V4TiS8 [P63/mmc, No. 194] by r2SCAN meta-GGA → bulk modulus 68 GPa